DFT results

PBE0-D3(BJ) gives gaseous MgCl(OEt) a dipole moment of the molecule, μ of 1.69 D, an ε_HOMO of -7.37 eV, a calculated HOMO–LUMO gap of 5.95 eV, a ZPE of 186.8 kJ mol⁻¹, a standard entropy S° at 298 K of 354 J/(mol K) and a strongest infrared absorption peak, harmonic wavenumber of 1276 cm^-1.
r2SCAN+rVV10//rev-vdW-DF2 predicts that the surface step CH3CH* + O* → CH3C* + OH* on the (110) face of tungsten (remark: not checked against measurements) has a reaction energy with each species adsorbed separately of 0.34 eV.
r2SCAN+rVV10 predicts that the reaction Si-H + H2 → Si-H + H2 of one molecule with one Si-H bond in hydrogenated amorphous silicon nitride (SiN:H) with 20% H (modelled as Si44N62H26) (at one 1.47 Å bond picked as typical, with the attacked Si bonded to 1 H and 3 N, and the leaving H to 1 Si, before the molecule comes) (remark: the glass is a bond-switching model) has a partial charge of the attacked silicon from Bader analysis of 2.97 e and a net Bader charge on the departing H of -0.68 e.
r2SCAN + Landauer transport gives substitutional Cl on Sc sites at the Σ5 (310)[001] STGB in L1₂ Al3Sc (GB solute coverage = 1.89 atoms nm⁻²) (remark: this method missed its lab check on pure metals' clean boundaries; may not be converged) an excess specific resistance relative to the clean boundary of 0.41 fΩ m², a specific resistance of 2.20 fΩ m², an average electron reflection coefficient of 56.0 % and a Landauer conductance per unit cross-sectional area of 0.2543 ×10¹⁵ S/m².
PBE0-D3(BJ) gives gaseous BCl3(thf) (thf: tetrahydrofuran) a dipole moment of the molecule, μ of 7.15 D, an ε_HOMO of -7.88 eV, a calculated HOMO–LUMO gap of 7.33 eV, a ZPE of 336.8 kJ mol⁻¹, a standard entropy S° at 298 K of 414 J/(mol K) and a strongest infrared absorption peak, harmonic wavenumber of 780 cm^-1.
PBEsol + transition-state theory with r2SCAN vibrations gives trinickel silicide (space group No. 221) (ideal stoichiometry) (remark: the same calculation in r2SCAN missed its lab check on diffusion in compounds) an activation energy for net-transport (non-tracer) diffusion of whole formula units at 300 °C of 3.67 eV, a base-10 logarithm of the diffusion coefficient for net transport of the compound as whole formula units, non-tracer, in cm²/s, at 100 °C of -48.9, a base-10 logarithm of the diffusion coefficient for net transport of the compound as whole formula units, non-tracer, in cm²/s, at 300 °C of -31.6 and a base-10 logarithm of the diffusion coefficient for net transport of the compound as whole formula units, non-tracer, in cm²/s, at 400 °C of -26.8.
ωB97M-V//ωB97X-D3(BJ) predicts that the gas-phase dissociative electron attachment e⁻ + AlMe3(OMe2) → AlMe2(OMe2) + CH3⁻ (remark: not checked against measurements) has a thermodynamic threshold energy at 0 K of 3.77 eV.
r2SCAN with HSE06 band edges predicts that B substituting for Dy in cubic dysprosia (substitutional site 8a, coordination number 6 with O ligands, mean bond length at the site 2.28 Å) (remark: the host's gap may be too narrow; the carriers probably lie mostly on the host's atoms; 4f levels left out) has a (0/-) acceptor level above the valence band of 5.08 eV and a (0/-) acceptor level below the conduction band of 0.37 eV.